crystal & space group & system & functional & remark & result \\
\hline
Mg₂Pb₄S₃Se₃ & P1, No. 1 & substitutional Sb on the S site (site 2 of 3), 1 in 6 & HSE & - & theoretical widest band gap in the vicinity of the Fermi level 0.585 eV; theoretical gap between the highest occupied and lowest unoccupied levels 0.000 eV \\
Pd₅Se₂ & P1̄, No. 2 & substitutional I on the Se site, 1 in 8 & OFR2 & doubtful: it includes the strain energy of another functional's geometry & substitution energy 1.03 eV \\